Computed values

Formula; Symmetry; Method; Result
Cu2AgCs3Cl8; #12; r2SCAN+rVV10; distance to the next valence band of its spin 0.00 eV
CeLiFr2I6; #225; r2SCAN+U; "distance to the next valence band of its spin 0.42 eV; distance to the valence top of the other spin 0.43 eV"